Calculated properties

compound  method  interfacial energy σ [J/m²]
ScGa on c-BN(001)  r²SCAN  1.46
Pt3In/Ga2AsSb (001) Schottky contact  r²SCAN  0.03
PtSi/Si (110) Schottky contact, with interfacial Er  r²SCAN  0.21
WSi2/Si (111) Schottky contact, with interfacial S  r²SCAN  1.44